First-principles data

amorphous Si<sub>28</sub>B<sub>6</sub>P<sub>4</sub>O<sub>75</sub> (BPSG, 3 B : 2 P : 14 Si), reaction P-O + H2O → P-OH + H-O of one molecule with one P-O bond, one representative 1.57 Å P–O bond in a 127° P–O–Si linkage, with 4 O ligands on the attacked P and 1 P and 1 Si on the leaving O / r2SCAN on r2SCAN+rVV10 geometries (remark: not checked against measurements; the glass is a bond-switching model; other bonds change too) / encounter complex energy relative to the infinitely separated molecule and glass: -0.22 eV
third transition state in the aqueous cleavage of the Si-O bond of SiF3-OB(OH)2 (a cluster model of borosilicate glass) by water (helped by H3PO4), 3 further explicit waters, etchant at 1 mol/L, associative path; at this point: H transfer / ωB97M-V/SMD//B3LYP-D4 / Si(central)–O(leaving) Wiberg index: 0.44 / partial charge on the central Si from IAO population analysis: 2.03 e / leaving O atom charge (IAO): -0.78 e
AlI3* + RhCl3* → AlClI3* + RhCl2* step on the (110) surface of RhAl with mixed Al/Rh termination / rev-vdW-DF2 (remark: this method puts whole depositions too far uphill) / reaction energy at infinite separation of the adsorbed species: -0.53 eV
sixth transition state in the aqueous cleavage of the Si-O bond of SiF3-OSi(NH2)3 (a cluster model of silicon oxynitride) by water (helped by H3PO4), 3 further explicit waters, etchant at 1 mol/L, associative path; at this point: Si-O breaks / ωB97M-V/SMD//B3LYP-D4 / Si(central)–O(leaving) Wiberg index: 0.17 / partial charge on the central Si from IAO population analysis: 1.97 e / leaving O atom charge (IAO): -0.87 e
sinoite (disilicon dinitride oxide), Bi<sub>Si</sub> center, charge +1, atom: Si with 1 O at 1.62 Å and 3 N at 1.70 to 1.73 Å, 3.1 Å from the defect / HSE06 ΔSCF on r2SCAN geometries (remark: such values missed their lab check; the frozen core may make Si's shifts 10 to 20% too large) / Si 2p binding energy shift with respect to the pristine bulk: 0.74 eV
the aqueous cleavage of the Zr-O bond of ZrF3-OZr(OH)3 (a cluster model of ZrO2) by water, 3 further explicit waters, in pure water, hydrolysis / LC-ωPBE-D3(BJ)/SMD//B3LYP-D4 (remark: this method missed its lab check; the metal has fewer neighbors than in many solids, so may react far more easily than its film; the metal may hold too few waters; ωB97M-V's barriers on metals are below measured ones; forms with a further bridge, which can be much lower, were left out) / overall free-energy barrier ΔG‡ (25 °C, largest climb from the reactants or any earlier minimum): 47.7 kJ/mol / per-bond log10 TST rate (rate in s⁻¹) in water alone at T = 25 °C: 4.4
SnCl<sub>4</sub>/m-HfO<sub>2</sub>(-111) adsorption system, fluorinated surface with 18.3 fluorine atoms/nm², intact molecule, surface coverage 0.76 nm^-2 / r2SCAN+rVV10 (remark: the surface is metastable, as it has a lower form) / closest nonbonded contact between adsorbate Cl and surface Hf: 3.69 Å / largest-magnitude change in Sn-Cl bond length on adsorption (signed): 0.022 Å
the intermediate in the aqueous oxidation of the Si-H bond of Si(SiH3)(CH3)(OH)-H (a cluster model of silicon with carbon) by H2O2, 3 further explicit waters, etchant at 1 mol/L, multistep oxidation; at this point: adduct / B3LYP-D4/C-PCM / distance between the central Si and the leaving H: 1.491 Å
near-interface N vacancy in Al<sub>2</sub>O<sub>3</sub>/GaN(0001), 6.2 Å into the GaN from interface 2, the N face, (000-1), of GaN against Al2O3, total charge +1, reaction: the N vacancy + H2 → 2 H on its cations / HSE06 hybrid DFT (remark: one path at one site in one model; not checked against measurements) / forward barrier height: 0.15 eV / E<sub>TS</sub> − E<sub>FS</sub>: 2.04 eV / reaction energy ΔE<sub>r</sub> (E<sub>FS</sub> − E<sub>IS</sub>): -1.89 eV
interstitial C at an asymmetric Σ75 (3 -4 0)/(2 -11 10) GB in fcc Ir, 52.2°, MLFF-screened site, rank 3 out of 160 counting from the most stable, areal solute concentration 0.9 atoms/nm² / r2SCAN + Landauer transport (remark: this method missed its lab check on pure metals' clean boundaries) / solute-induced increase in specific grain boundary resistance: 0.002 fΩ m² / areal resistance: 0.589 fΩ m² / mean reflection coefficient for electrons arriving from the (3 -4 0) grain: 54.7 % / mean reflection coefficient for electrons arriving from the (2 -11 10) grain: 54.0 % / areal Landauer conductance: 0.9236 ×10¹⁵ S/m²
one chromium atom on a suspended hexagonal BN single layer containing a double vacancy, at its adsorption site / r2SCAN+rVV10 (remark: this method missed its lab check) / atom–sheet distance, measured from the sheet's mid-plane: 0.77 Å
an isolated pair of neutral H and Zn atoms, lowest electronic state found, head-on collision, by centre-of-mass energy / scalar-relativistic r2SCAN (remark: not checked against measurements) / apsis of the collision at 1 eV: 1.132 Å / apsis of the collision at 3 eV: 1.024 Å / apsis of the collision at 10 eV: 0.840 Å / apsis of the collision at 30 eV: 0.635 Å / apsis of the collision at 100 eV: 0.4279 Å / apsis of the collision at 300 eV: 0.2841 Å
isolated system of one neutral chlorine atom and one neutral technetium atom, lowest-energy state found, with respect to the isolated atoms / scalar-relativistic r2SCAN (remark: not checked against measurements; r2SCAN's free Tc atom has a configuration that isn't the lowest in CCSD(T)) / potential energy of interaction with the atoms 1.5 Å apart: 9.120 eV / potential energy of interaction with the atoms 1.6 Å apart: 4.183 eV / potential energy of interaction with the atoms 1.8 Å apart: -1.185 eV / potential energy of interaction with the atoms 2 Å apart: -3.226 eV
fluorinated α-Al<sub>2</sub>O<sub>3</sub>(0001), θ(F) = 15.3 nm⁻², reaction AlCl* + F* + HCl(g) → AlCl2* + HF(g) at a top Al atom (originally bonded to 3 O and 3 F), A = 1.37 nm² per surface cell / HSE06-D3(BJ)//r2SCAN+rVV10 (remark: not checked against measurements; a state may be metastable) / ΔE<sub>uptake</sub> of the ligand: 1.12 eV
pristine Mo(110), C atom (in C2H6Al; bonded to 3 H and Al) of the adsorbed product of the step AlMe3 → AlMe2* + Me*, areal coverage of 0.89 per square nanometer / RPBE ΔSCF on r2SCAN+rVV10 geometries (remark: its lab check passed, but had no case like this; the product may have lower forms) / E<sub>B</sub>(C 1s) (E<sub>F</sub> = 0, calibrated to one experimental line): 283.40 eV
gaseous HfCp2F, name: bis(cyclopentadienyl)fluorohafnium / binary-encounter-Bethe (BEB) theory on Hartree-Fock orbitals with an ωB97M-V threshold (remark: not checked against measurements; Hartree-Fock's electronic state may differ from DFT's) / total electron ionization cross section at 8 eV: 0.566 Å² / total electron ionization cross section at 10 eV: 1.42 Å² / total electron ionization cross section at 12 eV: 3.08 Å² / total electron ionization cross section at 15 eV: 5.31 Å² / total electron ionization cross section at 20 eV: 10.4 Å² / total electron ionization cross section at 30 eV: 18.2 Å²
aqueous oxidation of the Si-Si bond of Si(OSiH3)(SiH3)2-SiH3 (a cluster model of silicon under its native oxide) by peracetic acid, explicit solvation by 3 extra waters, 1 molar etchant, oxidation in more than one elementary step / ωB97M-V/SMD//B3LYP-D4 (remark: this method missed its lab check) / reactant-complex free energy at 25 °C, referenced to the free reactants: 25.1 kJ/mol / G(adduct intermediate) − G(separated reactants) at 25 °C: 69.0 kJ/mol / free energy of the second transition state (Si–O bond forming, Si–Si and O–O bonds breaking, hydrogen transfer) with respect to the isolated reactants at 25 °C: 96.4 kJ/mol / ΔG(separated reactants → product complex) at 25 °C: -498.7 kJ/mol
anatase TiO<sub>2</sub> (100) (bulk I41/amd, free-standing slab, 8 cation layers), +2% in-plane biaxial strain, unpassivated / r2SCAN+rVV10 (remark: not checked against measurements) / bulk in-plane stress parallel to the 3.85 Å cell axis at the film's strain (negative if compressive): 6.85 GPa / in-plane stress perpendicular to the 3.85 Å cell edge in the bulk crystal at the same strain (tensile positive): 4.20 GPa / magnitude of the in-plane shear component of the bulk stress tensor at the same strain (x along the 3.85 Å cell vector): 0.00 GPa / surface stress f along the 3.85 Å cell axis (f > 0 for tension): 2.31 N/m / in-plane surface stress normal to the 3.85 Å lattice vector (positive = tensile): 1.15 N/m / magnitude of the shear component of the surface stress along the 3.85 Å axis: 0.00 N/m
trisilylamine adsorbed on AlN(0001), with NH2 on three in four of the top Al atoms and NH3 on the rest, coverage 1.00 per nm², intact / RPBE-D3//r2SCAN+rVV10 (remark: not checked against measurements; the slab has an unscreened polarization field) / adsorbate binding energy E<sub>b</sub> (more negative = stronger binding): -0.50 eV
amorphous In-Zn oxide (In:Zn = 1:3), O atom (bonded to 4 Zn; 3.48 Å from the defect) at interstitial H (charge +1; as a hydroxyl; nearest metals Zn at 2.4 Å, Zn at 2.4 Å, Zn at 2.5 Å, Zn at 2.9 Å and Zn at 2.9 Å) / HSE06 on r2SCAN geometries (remark: such values missed their lab check; a learned potential made the glass) / ¹⁷O quadrupolar coupling constant C_Q: -1.14 MHz
decomposition of adsorbed CCCCC to adsorbed CCC and adsorbed C2 on Al/Co-terminated CoAl(110) / rev-vdW-DF2 (remark: not checked against measurements; the program warned about an electronic state) / reaction energy at infinite separation of the adsorbed species: 0.12 eV
amorphous 4:2:3 indium-gallium-zinc oxide, O atom (bonded to 3 In and 1 Zn; 3.62 Å from the defect) at an O vacancy (charge +2; the missing O was bonded to 3 In and 1 Ga; nearest metals In at 2.0 Å, In at 2.4 Å, In at 2.7 Å, Ga at 2.9 Å and In at 3.2 Å) / HSE06 on r2SCAN geometries (remark: such values missed their lab check; a learned potential made the glass) / ¹⁷O quadrupolar coupling constant C_Q: -1.93 MHz
anion-doped polar o-Hf<sub>0.5</sub>Zr<sub>0.5</sub>O<sub>2</sub> with 3.12% of the anion sites occupied by N and 1.56% of the O sites vacant as charge compensation, (001) film, 0% epitaxial strain, one Hf<sub>16</sub>Zr<sub>16</sub>O<sub>61</sub>N<sub>2</sub> SQS supercell / r2SCAN+rVV10 / density: 8.213 g/cm3 / effective frequency of the polar phonons: 312 cm⁻¹
the reaction RuH2(PF3)4(g) + 18 Al(CH3CH(CH2)CH3)3(g) → RuAl6(s) + 12 Al(CH3CH(CH2)CH3)2F(g) + 8 CH3CH(CH3)CH3(g) + 22 CH3C(CH2)CH3(g) + 2 H2(g) + 4 PH3(g) / rev-vdW-DF2 (remark: this method missed its lab check, putting depositions too far uphill) / ZPE-uncorrected reaction energy (electronic energies only): -1.80 eV / thermodynamic driving force as ΔG of reaction at 200 °C, each gas at 1 bar: -26.64 eV / thermodynamic driving force as ΔG of reaction at 300 °C, each gas at 1 bar: -31.31 eV / thermodynamic driving force as ΔG of reaction at 400 °C, each gas at 1 bar: -35.93 eV